First-principles data

the gas-phase protolysis Rh(Me-amd)(CO)2 + HBr → RhBr(CO)2 + HMe-amd (HMe-amd: N,N'-dimethylacetamidine, Me-amd: N,N'-dimethylacetamidinate) was studied in collision-limit rate theory on ωB97M-V//ωB97X-D3(BJ) (remark: this method missed its lab check on rates; no saddle was found, and the real rate may be far lower; the pair may be trapped as a complex), where its log10 of an upper bound on the reaction probability per collision (100 °C, high-pressure limit) equals -1.1, its log10 of an upper bound on the reaction probability per collision (200 °C, high-pressure limit) equals -0.4, its log10 of an upper bound on the reaction probability per collision (300 °C, high-pressure limit) equals -0.2 and its log10 of an upper bound on the reaction probability per collision (400 °C, high-pressure limit) equals -0.1. Within optB88-vdW//rev-vdW-DF2, HfCp2N adsorbed on Hf/N-terminated HfN(100) (remark: the same calculation in rev-vdW-DF2 missed its lab check; an adsorbate's ring lies on the surface, and has nearly left its metal) is found to have a formation energy (against Hf(s), CH4(g), NH3(g) and H2(g)) of 7.42 eV. Within HSE06-D3(BJ)//r2SCAN+rVV10 with a CCSD(T) cluster correction, the etch step (*N)SiF3 + HF(g) + HF(g) → *NH + HF(g) + SiF4(g) (HF breaking the last Si-N back bond, with a second HF as the proton's relay; once the site has reacted with 2 HF; the site also has a dative bond to *NH2) on Si3N4 (amorphous, surface NH2: 4.3 nm⁻², surface NH: 4.3 nm⁻²) (at the Si that starts bonded to F at 1.61, F at 1.61, F at 1.63, N at 1.73 and N at 2.15 Å, whose 1.73 Å bond breaks, 1.16 nm² cell) (remark: not checked against measurements; one patch of a glass that a learned potential made; one site of one small amorphous model; the surface is metastable, as it has a lower form) is found to have a co-adsorption energy of both molecules before reaction (negative if bound) of -1.34 eV. Within HSE06 on r2SCAN geometries, an In atom (bonded to 5 O; 3.95 Å from the defect) at an O vacancy holding one H (charge +1; as H on metal; the missing O was bonded to 2 In and 1 Ga; nearest metals Ga at 1.9 Å, In at 1.9 Å, In at 2.5 Å, Ga at 2.9 Å and Zn at 3.0 Å) in amorphous multicomponent oxide with In, Ga and Zn cations in a mole ratio of 2:3:1 (remark: such values missed their lab check, which had only other elements; a learned potential made the glass) is found to have a quadrupole coupling C_Q of ¹¹⁵In of 352 MHz. Within rev-vdW-DF2//r2SCAN+rVV10, the reaction In-O-H* + Ti(OMe)4 → In-O-Ti(OMe)3* + MeOH (next cycle's ligand exchange; following O-H* + InMe3 → O-InMe2* + CH4 and then O-InMe2* + H2O → O-InMe(OH)* + CH4 and then O-InMe(OH)* + H2O → O-In(OH)2* + CH4; the grafted In is bonded to one O and one OH of the surface) on OH-terminated α-cristobalite SiO2(101) with 4.9 OH nm⁻² as single silanols (1.63 nm² cell) (remark: not checked against measurements; the starting surface has a lower form) is found to have an adsorption energy before reaction (negative if bound) of -1.81 eV, a reaction energy (from the separated reactants to the separated products) of -0.35 eV, a reaction energy (from the separated reactants to the separated products, at the best site found) of -0.85 eV, a reaction energy (from the separated reactants to the adsorbed products, before desorption) of -1.42 eV and a desorption energy of the gaseous product of 1.06 eV. Within harmonic transition-state theory on optB88-vdW//rev-vdW-DF2, the reaction Ni(CH3C(O)CHC(CH2)O)(acac)* → Ni(acac)* + CH3C(O)CHC(CH2)O* on Al-terminated Ni2Al3(10-11) (acac: acetylacetonate) (remark: the same calculation in rev-vdW-DF2 missed its lab check on barriers; the barrier may be far too high, as the path may not begin at the reactant's lowest pose) is found to have a log10 of the forward rate constant in s⁻¹ (200 °C) of 3.7, a log10 of the forward rate constant in s⁻¹ (300 °C) of 5.4, a log10 of the forward rate constant in s⁻¹ (400 °C) of 6.5 and a log10 of the backward rate constant in s⁻¹ (300 °C, per site at unit coverages) of -10.8. Within scalar-relativistic r2SCAN, a single gas-phase pair of neutral La and Pb atoms (lowest electronic state found, positive if the Pb end is positive) is found to have a dipole moment (0.9 Å apart) of 0.44 D, a dipole moment (1 Å apart) of -1.50 D, a dipole moment (1.1 Å apart) of -2.43 D, a dipole moment (1.2 Å apart) of -3.90 D, a dipole moment (1.3 Å apart) of -5.29 D and a dipole moment (1.4 Å apart) of -6.06 D. Within r2SCAN, a V_Ge center in the near-interface region of SiO2-on-Si0.5Ge0.5(001) with Si0.5Ge0.5 strained in plane to Si (4.9 Å into the Si0.5Ge0.5 from interface 1, at a site bonded to 2 Ge + 2 Si) (remark: one site in one model; the same calculation in HSE06 missed its lab check) is found to have an effective correlation energy U (charge 0) of 0.38 eV. Within PBEsol on HSE06 geometries, Zn substituting for Al complexed with Ga substituting for Al in wurtzite AlN (charge 0, spin 1/2, about Cs symmetry, nucleus: Al with 4 N at 1.89 to 1.90 Å, 2.89 Å from the atom with the most spin) is found to have a quadrupole coupling eQVzz/h of ²⁷Al of 1.62 MHz and a net spin on the atom (in its Voronoi cell) of -0.001 electrons. An F atom (bonded to Ga of the surface) of the adsorbed product of the step WF6 → WF5* + F* on clean GaN(10-10) surface (coverage 1.01 per nm²) was studied in HSE06 ΔSCF on r2SCAN+rVV10 geometries (remark: not checked against measurements; the product may have lower forms), where its core-level F 1s binding-energy shift (relative to F bonded to W in gaseous WF6) equals -4.76 eV. K substituting for Zn in wurtzite ZnO was studied in DD-RSH-CAM (remark: the host's gap may be too wide; this method missed its lab check), where its transition level above valence band (+1/0) equals 1.23 eV and its transition level below conduction band (+1/0) equals 2.71 eV. A surface Hf atom (bonded to 6 O, and to N of the adsorbate; 1.7 Å below the adsorbate-free surface's top heavy atom) beside intact adsorbed NH on (-111)-oriented monoclinic HfO2 after surface hydroxylation (2.3 × 10¹⁴ terminal and 2.3 × 10¹⁴ bridging OH groups/cm²) (coverage 0.76 per nm²) was studied in HSE06 ΔSCF on r2SCAN+rVV10 geometries (remark: its lab check passed, but had no case like this; its calibration, in a metal, may not carry over; less sure for a transition metal in a compound), where its core-level Hf 4f7/2 binding energy (from the vacuum level of the adsorbate-free surface, calibrated to one measured line) equals 21.22 eV. the aqueous conversion of [Bi(C2H8N2)2(H2O)4]³⁺ (distorted dodecahedral, singlet, ligand bound by 4 amine N) to [Bi(C2H8N2)2(H2O)3]³⁺ (pentagonal bipyramidal, singlet, ligand bound by 4 amine N) (balanced by liquid water; ligand, in any protonation state: ethylenediamine) was studied in r2SCAN-D4/SMD//B3LYP-D4 with no outer waters (remark: not checked against measurements), where its standard Gibbs energy change at 25 °C equals -7.0 kJ/mol. An O atom (bonded to 4 In; 2.28 Å from the defect) at an O vacancy (charge +2; the missing O was bonded to 4 In; nearest metals In at 2.1 Å, In at 2.2 Å, In at 2.4 Å, In at 2.6 Å and In at 3.5 Å) in a-InGaO (In:Ga = 3:1) was studied in r2SCAN (remark: such values missed their lab check; a learned potential made the glass; the structure isn't a minimum in HSE06), where its quadrupole coupling C_Q of ¹⁷O equals 3.16 MHz and its field-gradient asymmetry η equals 0.19. Within RPBE//r2SCAN+rVV10, the reaction ZnEt2 → ZnEt* + Et* (dissociative adsorption) on bare Cu2O(111) (1.24 nm² cell) (remark: not checked against measurements; includes a rearrangement of the surface; the reference surface relaxed to a lower form) is found to have an adsorption energy before reaction (negative if bound) of -0.15 eV. Within HISS, a near-interface O_i at the GaN(0001)/Al2O3 interface (3.8 Å into the amorphous Al2O3 from interface 1, the Ga face, (0001), of GaN against Al2O3, bonded to 2 Al + 1 Ga at charge 0, bonded to 2 Al + 1 Ga at charge -2) (remark: one site in one model; a metastable level in HSE06; the defect moves or rebonds away from this site; the same calculation in HSE06 missed its lab check) is found to have a transition level above valence band of GaN (0/-1) of 1.72 eV.